First-principles data

At the r2SCAN level, Ni replacing Al (Ni<sub>Al</sub>) in aluminum arsenide (charge state 0, 3 unpaired spins) shows an on-site IFC of Ni (softest axis) of 8.5 eV/Å², an on-site force constant of Ni along the intermediate principal axis of 8.6 eV/Å² and an on-site force constant of Ni along the stiffest direction of 8.6 eV/Å².